gaseous tetrakis(trifluorophosphine)platinum (Pt(PF3)4), P atom (bonded to 3 F and Pt; one of 4 alike), free molecule
functional: r2SCAN ΔSCF on r2SCAN+rVV10 geometries
remark: its lab check passed, but lacked some of these elements
core-level P 2p3/2 binding energy (from the vacuum level, calibrated to one measured line): 141.23 eV
core-level P 2p3/2 binding-energy shift (relative to P bonded to 3 H in gaseous PH3): 4.19 eV
initial-state part of the P 2p3/2 shift (relative to P bonded to 3 H in gaseous PH3): 4.97 eV
final-state (screening) part of the P 2p3/2 shift (relative to P bonded to 3 H in gaseous PH3): -0.78 eV

bare monoclinic HfO2(-111), P atom (bonded to 3 H, and to Hf of the surface) of intact adsorbed PH3, coverage 0.76 per nm²
functional: r2SCAN ΔSCF on r2SCAN+rVV10 geometries
remark: its lab check passed, but had no case like this
core-level P 2p3/2 binding energy (from the vacuum level of the adsorbate-free surface, calibrated to one measured line): 136.66 eV

gaseous trimethyl(trimethylphosphine)gold (AuMe3(PMe3)), P atom (bonded to 3 C and Au), free molecule
functional: HSE06 ΔSCF on r2SCAN+rVV10 geometries
remark: its lab check passed, but lacked some of these elements
core-level P 2p3/2 binding energy (from the vacuum level, calibrated to one measured line): 136.92 eV
core-level P 2p3/2 binding-energy shift (relative to P bonded to 3 H in gaseous PH3): -0.12 eV

InP(100)-(2×2), ending in P dimers with one H each, surface P atom (bonded to P and 2 In; level with the surface's top heavy atom; one of 4 alike)
functional: r2SCAN ΔSCF on r2SCAN+rVV10 geometries
remark: its lab check passed, but had no case like this
core-level P 2p3/2 binding energy (from the vacuum level, calibrated to one measured line): 133.42 eV
core-level P 2p3/2 binding-energy shift (relative to the substrate's own line): 0.25 eV
initial-state part of the P 2p3/2 shift (relative to the substrate's own line): 0.04 eV
final-state (screening) part of the P 2p3/2 shift (relative to the substrate's own line): 0.21 eV

Ir(111) with one fcc-bound O atom per four top-layer Ir atoms (2×2 periodicity), P atom (in HP; bonded to H, and to O and 2 Ir of the surface) of reacted PH3 (split into HP (on Ir and O), OH (with O from the slab, with no bond to the surface) and H (on Ir)), at a coverage of 0.98/nm²
functional: r2SCAN ΔSCF on r2SCAN+rVV10 geometries
remark: its lab check passed, but had no case like this; other products may be lower
core-level P 2p3/2 binding energy (from the Fermi level, calibrated to one measured line): 130.74 eV

amorphous Al2O3 with 7.2 F per nm², P atom (bonded to 3 H, and to Al of the surface) of intact adsorbed PH3, coverage 0.90 per nm²
functional: r2SCAN ΔSCF on r2SCAN+rVV10 geometries
remark: its lab check passed, but had no case like this; one small patch, and a learned potential made the glass; the surface is metastable, as it has a lower form
core-level P 2p3/2 binding energy (from the vacuum level of the adsorbate-free surface, calibrated to one measured line): 138.41 eV

Si(001) with an overlayer of HfO2, added P atom (bonded to 3 Si at 2.29 to 2.35 Å; 0.5 Å into the Si from the interface) at a Si dangling bond (backed by three Si) with P in place of the Si (charge 0; 0.5 Å into the Si from the interface) in a stack
functional: r2SCAN ΔSCF on HSE06 geometries
remark: atoms' shifts narrowly missed their lab check; one small model of the interface
core-level P 2p3/2 binding energy (from the valence band maximum of Si, calibrated to one measured line): 128.50 eV

bare NiSi(010), in the setting Pnma, whose b is the shortest axis, P atom (in PH2; bonded to 2 H, and to 2 Si of the surface) of reacted PH3 (split into PH2 (on Si) and H (on Si)), coverage 0.89 per nm²
functional: RPBE ΔSCF on r2SCAN+rVV10 geometries
remark: its lab check passed, but had no case like this; the thin slab distorts; the surface is metastable, as it has a lower form; other products may be lower
core-level P 2p3/2 binding energy (from the Fermi level, calibrated to one measured line): 130.28 eV

Ru(0001) slab with H adatoms in threefold fcc sites at full monolayer coverage, P atom (bonded to 3 H, and to Ru of the surface) of intact adsorbed PH3, at a coverage of 0.99/nm²
functional: PBEsol ΔSCF on r2SCAN+rVV10 geometries
remark: its lab check passed, but had no case like this
core-level P 2p3/2 binding energy (from the Fermi level, calibrated to one measured line): 131.00 eV

α-cristobalite SiO2(101) slab with single (Q3) silanols at a coverage of 4.9 nm⁻², P atom (in a molecule with no bond to the surface; bonded to 3 O and C) of intact adsorbed BuPO3H2, at a coverage of 0.61/nm²
functional: r2SCAN ΔSCF on r2SCAN+rVV10 geometries
remark: its lab check passed, but had no case like this
core-level P 2p3/2 binding energy (from the vacuum level of the adsorbate-free surface, calibrated to one measured line): 139.24 eV

gaseous trimethoxyphosphine (P(OMe)3), P atom (bonded to 3 O), free molecule
functional: HSE06 ΔSCF on r2SCAN+rVV10 geometries
core-level P 2p3/2 binding energy (from the vacuum level, calibrated to one measured line): 138.35 eV
core-level P 2p3/2 binding-energy shift (relative to P bonded to 3 H in gaseous PH3): 1.31 eV

clean (10-10) surface of AlN, P atom (bonded to 3 H, and to Al of the surface) of intact adsorbed PH3, at a coverage of 1.08/nm²
functional: r2SCAN ΔSCF on r2SCAN+rVV10 geometries
remark: its lab check passed, but had no case like this
core-level P 2p3/2 binding energy (from the vacuum level of the adsorbate-free surface, calibrated to one measured line): 136.73 eV

gaseous phosphorus trifluoride (PF3), P atom (bonded to 3 F), isolated molecule
functional: r2SCAN ΔSCF on r2SCAN+rVV10 geometries
core-level P 2p3/2 binding energy (from the vacuum level, calibrated to one measured line): 141.84 eV
core-level P 2p3/2 binding-energy shift (relative to P bonded to 3 H in gaseous PH3): 4.80 eV
initial-state part of the P 2p3/2 shift (relative to P bonded to 3 H in gaseous PH3): 4.02 eV
final-state (screening) part of the P 2p3/2 shift (relative to P bonded to 3 H in gaseous PH3): 0.78 eV

gaseous (tert-butyl)phosphine (PH2(tBu)), P atom (bonded to 2 H and C), free molecule
functional: r2SCAN ΔSCF on r2SCAN+rVV10 geometries
core-level P 2p3/2 binding energy (from the vacuum level, calibrated to one measured line): 135.99 eV
core-level P 2p3/2 binding-energy shift (relative to P bonded to 3 H in gaseous PH3): -1.05 eV
initial-state part of the P 2p3/2 shift (relative to P bonded to 3 H in gaseous PH3): -0.37 eV
final-state (screening) part of the P 2p3/2 shift (relative to P bonded to 3 H in gaseous PH3): -0.68 eV

bare Mo(110), P atom (bonded to 4 Mo of the surface) of reacted PH3 (split into P (on Mo) and 3 × H (on Mo)), coverage 0.89 per nm²
functional: RPBE ΔSCF on r2SCAN+rVV10 geometries
remark: its lab check passed, but had no case like this; other products may be lower
core-level P 2p3/2 binding energy (from the Fermi level, calibrated to one measured line): 128.09 eV

bare a-InGaZnO4 surface, P atom (bonded to 3 H, and to Zn of the surface) of intact adsorbed PH3, at a coverage of 0.86/nm²
functional: PBEsol ΔSCF on r2SCAN+rVV10 geometries
remark: its lab check passed, but had no case like this; one small patch, and a learned potential made the glass
core-level P 2p3/2 binding energy (from the vacuum level of the adsorbate-free surface, calibrated to one measured line): 137.78 eV

gaseous triethylphosphine (PEt3), P atom (bonded to 3 C), isolated molecule
functional: PBEsol ΔSCF on r2SCAN+rVV10 geometries
core-level P 2p3/2 binding energy (from the vacuum level, calibrated to one measured line): 135.40 eV
core-level P 2p3/2 binding-energy shift (relative to P bonded to 3 H in gaseous PH3): -1.64 eV

Si(001) with an overlayer of SiO2, added P atom (bonded to 3 O at 1.61 to 1.65 Å; 3.1 Å into the amorphous SiO2 from the interface) at a Si dangling bond (backed by three O) with P in place of the Si (charge 0; 3.1 Å into the amorphous SiO2 from the interface) in a stack
functional: r2SCAN ΔSCF on HSE06 geometries
remark: atoms' shifts narrowly missed their lab check; one small model of the interface
core-level P 2p3/2 binding energy (from the valence band maximum of Si, calibrated to one measured line): 133.05 eV